We ran r²SCAN+rVV10 on the etch step (*N)2HfF2 + HF(g) + H2O(g) → (*N)HfF3 + *NH + H2O(g) (HF breaking the Hf-N back bond, with H2O as the proton's relay; once the site has reacted with 1 HF; Hf in place of the reacting Si atom; the site also has a dative bond to *NH; the site also has a dative bond to *NH2) on β-Si3N4(0001) surface with 6.0 NH2 groups and 6.0 NH groups per nm² (periodic slab with a lateral area of 1.50 nm²) (remark: not checked against measurements; a proton is already shared or passed in the adsorbed state) and found that its pre-reaction coadsorption energy of the two molecules (negative values indicate binding) is -1.59 eV.